Simulation summary

| formula | symmetry | functional | mean ε2 over 800–2500 nm (interband only, no Drude term) |
|---|---|---|---|
| Mg$_{2}$ZnSi$_{2}$ | P-1 | r2SCAN | 21 |
| Nb$_{2}$RhS$_{6}$ | C2/m | r2SCAN+rVV10 | 7.5 |
| ScHf$_{3}$As$_{4}$ | I4/mmm | r2SCAN | 11 |
| Pd$_{2}$Cu$_{3}$Au | P4/mmm | r2SCAN | 34 |
| Ca$_{5}$MgZn$_{4}$ | P4/mmm | r2SCAN | 12 |
| Hf2NbC3 | Pnma | r2SCAN | 17 |
| LaFe4B | P6/mmm | r2SCAN | 37 |
| ZrFeAl5 | P4/mmm | r2SCAN | 25 |